compound; system; functional; remark; pre-reaction adsorption energy, negative when bound [eV]; reaction energy ΔE, separated reactants → separated products [eV]; reaction energy ΔE, separated reactants → separated products, at the most favorable site found [eV]; product-complex energy relative to the separated reactants (products adsorbed, not yet desorbed) [eV]; product desorption energy [eV]
Ge(100)-2×1 with both atoms of every dimer capped by a single H; reaction Ge-H* + Ti(OiPr)4 → Ge-OiPr* + TiH(OiPr)3 (ligand's swap with surface hydrogen), surface supercell of 1.28 nm²; rev-vdW-DF2//r2SCAN+rVV10; not checked against measurements; -0.72; 1.25; 1.15; 0.46; 0.79